SrRuIr2B2 (Cmmm) | r²SCAN | site magnetic moment (max.): 0.26 μ_B | magnetization: 0.00 T | absolute value of the spin polarization at EF: 0.0 % | energy of the lowest non-ferromagnetic order relative to the ferromagnetic state: -3 meV per magnetic atom
Pr2Co2Si2I (I4/mmm) | r²SCAN (remark: 4f moments left out) | site magnetic moment (max.): 0.84 μ_B | magnetization: 0.00 T | absolute value of the spin polarization at EF: 0.0 %